aluminum- and hydrogen-doped tetragonal Hf0.5Zr0.5O2 (space group P42/nmc) with Al on 3.12% of the cation sites and H on 1.56% of the anion sites, cell and ions relaxed to zero stress, single Zr16Hf15AlO63H SQS cell; r2SCAN+rVV10; effective coordination number of Al 4.0; mean bond length of Al 1.823 Å; effective coordination number of Hf 6.6; mean bond length of Hf 2.132 Å; effective coordination number of Zr 6.6; mean bond length of Zr 2.149 Å